Crystal & Symmetry & Case & Functional & Remark & Result \\
\hline
monoclinic C$_2$MnSc$_2$ & C2/m & - & PET-OMat-S (machine-learned potential) & - & volume 13.2 Å^3/atom \\
triclinic Ag$_2$Ga$_2$STe$_3$ & P1 & ordering with P1 symmetry, 58% of pairs unlike & DFT (LDA) & doubtful: it includes the strain energy of another functional's geometry & relative energy E$_{rel}$ (reference: C2 ordering) 49.06 meV/atom \\
rhombohedral CaCrF$_6$ & R$\bar{3}$ & - & r2SCAN+rVV10 & - & calculated VBM–CBM gap 0.68 eV \\
orthorhombic Ge$_3$La$_2$Pt$_2$Si & Amm2 & +3% axial strain along [001] at fixed cross-section & DFT (PBEsol) & - & calculated VBM–CBM gap 0.00 eV \\